Computed values

clean NiAl(110) slab, F atom (bonded to Mo, and to Al of the surface; F-Mo 2.21 Å, F-surface Al 1.78 Å; one of 2 alike) of intact adsorbed MoF6, adsorbate coverage of 1.08 per nm² by RPBE ΔSCF on r2SCAN+rVV10 geometries (remark: not checked against measurements; partly dissociated, with a bond stretched by over 18%) → F 1s binding energy shift relative to F bonded to Mo in gas-phase MoF₆ (work function of the adsorbate-free surface added) -3.75 eV
monoclinic ZrO₂, H–Nb defect pair (Hᵢ–Nb(Zr)), charge -1, C1 symmetry, local vibrational mode: the highest of 3, mainly a stretch of Nb-H by RPBE at r2SCAN's lattice → harmonic vibrational frequency 1671 cm⁻¹
reaction Rh(acac)(cod)* → Rh(CH3C(O)CHC(CH2)O)(cod)* + H* on Rh(211), acac: acetylacetonate, cod: 1,5-cyclooctadiene by RPBE//rev-vdW-DF2 (remark: this method puts whole depositions too far uphill) → ΔEr (each adsorbed species calculated separately) -0.58 eV
[Ga(C₂H₄NO₂)(H₂O)₄]²⁺(aq) ⇌ [Ga(C₂H₄NO₂)(OH)(H₂O)₃]⁺(aq) + H⁺(aq), ligand, in any protonation state: glycinate by PBE0-D3(BJ)/SMD//B3LYP-D4 with 12 explicit outer waters (remark: the same calculation in ωB97M-V/SMD missed its lab check; the method's mean absolute error on like measurements is 2.2 log units) → acidity constant pK_a at 25 °C 0.5
dissociative electron attachment to gas-phase Fe(NO) giving Fe⁻ + NO by CCSD(T)//ωB97X-D3(BJ) (remark: not checked against measurements; a ground state's spin is unsure) → thermochemical reaction threshold ΔE(0 K) 0.91 eV
CH₃N(C)CH₂CH₂NC/CoAl(110) with mixed Al/Co termination by optB88-vdW//rev-vdW-DF2 (remark: the same calculation in rev-vdW-DF2 missed its lab check) → formation energy w.r.t. CH₄(g) + NH₃(g) + H₂(g) 4.84 eV
aqueous [Hf(HO2)(O2)(OH)3(H2O)]²⁻, distorted pentagonal bipyramidal, singlet, ligand bound by 3 O, protonated at O; ligand, in any protonation state: peroxide by ωB97M-V/SMD//B3LYP-D4 with no outer waters → q_IAO(Hf) 1.60 e, sum of IAO partial charges over the atoms of the HO₂ ligand -0.73 e, sum of IAO partial charges over the atoms of the O₂ ligand -1.23 e, mean q_IAO per OH ligand -0.58 e, IAO charge on the water ligand 0.10 e, IAO charge on the most positive H 0.421 e
monoclinic BaAs₃ in C2/m, #12, r2SCAN-relaxed structure, c < b < a by r²SCAN (remark: without dispersion, so weakly bound layers or chains may lie too far apart; its Fermi surface is small, so slight doping could change this greatly; it has a gap, or nearly one, in some functional, so may be no metal) → ρ0λ from the directionally averaged conductivity in the constant-mean-free-path approximation 410 ×10⁻¹⁶ Ω m²
gaseous TaOF3⁻, doublet, anion of: trifluorooxotantalum by ωB97X-D3(BJ) → largest fluorine–tantalum–oxygen bond angle 127 deg
gas-phase ion-pair formation e⁻ + IrMeF → IrMe⁺ + F⁻ + e⁻ by r2SCAN-D4//ωB97X-D3(BJ) (remark: not checked against measurements; a ground state's spin is unsure) → thermochemical reaction threshold ΔE(0 K) 9.23 eV
single gas-phase pair of neutral Ar and Bi atoms, zero of energy at infinitely separated atoms, lowest electronic state obtained by scalar-relativistic CCSD(T) (remark: not checked against measurements) → interaction energy at a separation of 0.4 Å 4069.1 eV, interaction energy at a separation of 0.45 Å 2900.0 eV, interaction energy at a separation of 0.5 Å 2126.0 eV, interaction energy at a separation of 0.6 Å 1224.2 eV, interaction energy at a separation of 0.7 Å 732.0 eV, interaction energy at a separation of 0.8 Å 452.0 eV
α-Al₂O₃, F atom occupying an O lattice site, net charge -1, off-centre F in the optimised geometry, akin to an interstitial with an adjacent vacancy by GGA-PBEsol → interatomic distance from F to its 2nd nearest O among the neighbours of F and of its original site 2.28 angstrom, F–O stretching force constant for the 2nd nearest O atom among the neighbors of F and of its initial site 6.0 eV/Å², interatomic distance from F to its 3rd nearest O among the neighbours of F and of its original site 2.29 angstrom, F–O stretching force constant for the 3rd nearest O among the neighbors of F and of its initial site 6.4 eV/Å², interatomic distance from F to its 3rd nearest Al among the neighbours of F and of its original site 2.37 angstrom, F–Al stretching force constant for the 3rd nearest Al among the neighbors of F and of its initial site 0.1 eV/Å²
polar orthorhombic (Pca21) ZrO₂ with Ca on 3.12% of the cation sites and compensating vacancies on 1.56% of the O sites, (001) film with εxx = εyy = -2% in the film plane, one Zr₃₁CaO₆₃ SQS supercell, homogeneous reversal via space group Pbcm, O atoms traversing the cation planes by r²SCAN (remark: the same calculation in r2SCAN+rVV10 missed its lab check; real films switch at far lower fields) → Ec (intrinsic, max. path slope, forward) 16.4 MV/cm, Ec,int from the path's maximum slope, backward direction 17.6 MV/cm
pseudomorphic In₀.₅Ga₀.₅As layer on an InP(001) substrate, mean line of the regular As atoms inside the In0.5Ga0.5As in a stack by HSE06 ΔSCF (remark: one small model of the interface; the alloy is an ordered stand-in) → As 3d XPS chemical shift relative to the free AsH₃ molecule (solid referred to the valence band edge of In₀.₅Ga₀.₅As, molecule to the vacuum level) -8.50 eV
gaseous SiBr3I, 10 Pa in N₂ diluent (100 Pa) by unimolecular rate theory on ωB97M-V//PBE0-D3(BJ) (remark: this method missed its lab check on main-group rates) → log10 of the upper limit to the total single-step unimolecular decomposition rate in s⁻¹ at 100 °C -22.6, log10 of the upper limit to the total single-step unimolecular decomposition rate in s⁻¹ at 200 °C -14.8, log10 of the upper limit to the total single-step unimolecular decomposition rate in s⁻¹ at 300 °C -9.9, log10 of the upper limit to the total single-step unimolecular decomposition rate in s⁻¹ at 400 °C -6.6, temperature at which the upper bound on the total single-step unimolecular decomposition rate constant reaches 0.01 s⁻¹ 620 °C
gas-phase dissociative ionization e⁻ + SiF3(NHMe) → SiF3⁺ + NHMe + 2 e⁻ by ωB97M-V//ωB97X-D3(BJ) (remark: not checked against measurements) → thermochemical reaction threshold ΔE(0 K) 13.86 eV
a-SiO₂ with an OH site density of 4.1 sites/nm², reaction [C4H10O3P]* + Ru(chd)(CO)3 → [C4H10O3P]Ru(chd)(CO)2* + CO (Ru(chd)(CO)3 = tricarbonyl(1,3-cyclohexadiene)ruthenium) at a full inhibitor layer of butylphosphonic acid (bound by BuPO3H2 + OH* → PC4H10O3* + H2O; 3.4 per nm²), surface cell area 1.45 nm², p = 10 Pa by transition-state theory on HSE06-D3(BJ)//r2SCAN+rVV10 (remark: not checked against measurements; one patch of a glass that a learned potential made; the slab has a lower form; with estimated vibrations) → −kB d ln k_des/d(1/T) of the gaseous product at 250 °C 0.21 eV, common logarithm of k_des in s⁻¹ for the volatile product at 250 °C 11.5
(001) face of silicon (2×1 structure, rest of the surface covered with H), band of the Si-Cl stretch of Cl bonded to Si (mixed with the motion of the slab's own bonds; one mode per cell) at the reacting site before the step Cl* + H* → HCl(g) (with one atom from each of two neighbouring top atoms that aren't dimerised (SiH-Cl and GeH-H); each site atom also has an outer H), 2.4 nm² per periodic cell by rev-vdW-DF2 → average interatomic distance in the bonds that stretch 2.091 angstrom
N in place of one Ti atom 1.1 Å below the Si/Ti-terminated Ti5Si3(0001) surface, N relaxes off the site by rev-vdW-DF2 (remark: this method missed its lab check on pure metals; not fully relaxed; a whole plane shifted sideways, so it may depend on the slab's size) → formation energy of substitutional N at the Ti site relative to NH₃(g) − 3/2 H₂(g) and Ti(s) 2.31 eV, E_segr from a like site at 3.8 Å depth to this site (negative if exothermic) -0.93 eV
hexagonal La2O3 in P-3m1, Nb on La's site by HSE (remark: this charge state isn't settled) → closest niobium–oxygen distance, charge state +3 1.87 angstrom, Nb displacement from the ideal lattice site, charge state +3 0.39 angstrom
tetragonal (P42/nmc) Hf0.5Zr0.5O2 with Eu on 18.8% of the cation sites and compensating vacancies on 4.69% of the O sites, stress-free, one quasi-random Hf13Zr13Eu6O61 cell by r²SCAN (remark: the same calculation in r2SCAN+rVV10 missed its lab check; the tetragonal cell is distorted, and is tetragonal only on average; nearer to cubic than to tetragonal) → εr^S (static, mean) 32.6, smallest eigenvalue of the static εr tensor at zero strain change 28.5, ε2^S (static, ε1^S ≤ ε2^S ≤ ε3^S, principal values) 32.2, maximum principal value of the clamped static dielectric tensor (constant strain) 37.0
wurtzite Al₀.₇₅Sc₀.₂₅N doped with 16.7% Ga on the cation sites, (0001) thin film, in-plane biaxial strain 0%, one Al₂₈Sc₁₂Ga₈N₄₈ quasirandom supercell, homogeneous ferroelectric switching along the path through the planar h-BN-like configuration by r2SCAN+rVV10 (remark: this method missed its lab check; real films switch at far lower fields) → Ec (intrinsic, max. path slope, forward) 28.5 MV/cm, Ec,int from the path's maximum slope, backward direction 28.2 MV/cm
reactant complex of the gas-phase abstraction Ru(dmpd)2 + CH3 → Ru(CH3C(CH2)CHC(CH2)CH2)(dmpd) + CH4, doublet; dmpd: 2,4-dimethylpentadienyl by PW6B95-D3(BJ)//ωB97X-D3(BJ) (remark: not checked against measurements) → relative enthalpy at 298 K (vs. separated reactants) -3.3 kJ/mol
GaN, H–Si defect pair (Hᵢ–Si(Ga)), charge 0, Cs symmetry, local vibrational mode: the 2nd highest of 11 by PBEsol at r2SCAN's lattice → harmonic vibrational frequency 1403 cm⁻¹
baddeleyite-type (P21/c) HfO₂ with 3.12% of O sites left empty and no charge compensation of the vacancies, coherent with the polar phase's (001) plane at 0% biaxial strain, in its own energetically preferred orientation, Hf₃₂O₆₂ simulation cell by r2SCAN+rVV10 → effective coordination number of hafnium 6.5, average bond distance of Hf to its bonded neighbors 2.124 angstrom, effective coordination number of oxygen 3.4, average bond distance of O to its bonded neighbors 2.124 angstrom
tetragonal Ir₃Si in I4/mcm, #140, relaxed using the r2SCAN functional by LAK → average carrier speed at the Fermi level 2.70 ×10⁵ m/s
pristine W(110), reaction Hf(NMe2)4 → C8H23HfN4* + H* (by C-H scission; Hf(NMe2)4 = tetrakis(dimethylamido)hafnium) at a full inhibitor layer of methanesulfonic acid (bound by MeSO3H → CH3SO3* + ½ H2; 6.1 per nm²), less one molecule per cell,, surface cell area 1.48 nm², p = 10 Pa by transition-state theory on rev-vdW-DF2//r2SCAN+rVV10 (remark: not checked against measurements; a lower path may exist; an unconfirmed saddle; its electronic state is in doubt; the inhibitors move aside, over an unknown barrier; with estimated vibrations) → Arrhenius activation energy Ea with the adsorbed state as initial state, T = 250 °C 1.61 eV, log10 of the rate constant from the adsorbed state in s⁻¹ at 250 °C -7.0
amorphous Si₃N₄ with 4.3 NH₂ and 4.3 NH per 100 Å² of surface, MoCl5 adsorbed on a full inhibitor layer of pivalic acid (bound by tBuCOOH + NH2* → C5H9O2* + NH3; 3.4 per nm²), in-plane cell area 1.16 nm² by rev-vdW-DF2//r2SCAN+rVV10 (remark: not checked against measurements; one patch of a glass that a learned potential made; the slab has a lower form) → adsorption energy for molecular (undissociated) adsorption, negative if favorable -0.49 eV
H atom loss from gaseous TiH₂Cl to form TiHCl by CCSD(T)//ωB97X-D3(BJ) (remark: not checked against measurements) → bond strength (BDE, 0 K) 2.62 eV
an intermediate of the gas-phase oxidative addition Ru(C2H5)Cp(CO) + H2 → RuH2(C2H5)Cp(CO), singlet, with both the old and the new bonds by ωB97X-D3(BJ) → scissile H–H bond distance 0.98 angstrom, Mayer bond order of the hydrogen–hydrogen bond that breaks during the reaction 0.45, Ru–H distance (bond formed in the reaction) 1.65 angstrom
a vacancy of S beside a vacancy of S across the layer in free-standing monolayer 1T-SnS2 by dielectric-dependent range-separated hybrid r2SCAN (remark: a charge is only barely stable; such values missed their lab check) → (2-/-) charge transition level above the VBM 3.55 eV, (2-/-) charge transition level below the CBM 0.04 eV, defect level ε(-1/-2) with respect to the vacuum level -4.48 eV
otherwise clean Si(001)-2×1 with one Ge atom in the nearest like top site not bonded to the site, reaction BH2* → BH* + H* (decomposition of an adsorbed fragment; the group's H moves to a surface Si atom that is three or more bonds from its site, and its B atom bonds to a surface Si atom that is two bonds from its site) at the two atoms of one dimer (Si-BH2 and Si-H), in-plane supercell area 2.36 nm² by rev-vdW-DF2//r2SCAN+rVV10 (remark: not checked against measurements; a bare dimer is flat rather than buckled in some state; the surface rearranged as it relaxed) → reaction energy -0.26 eV, reaction energy into the product at the optimal site identified -0.64 eV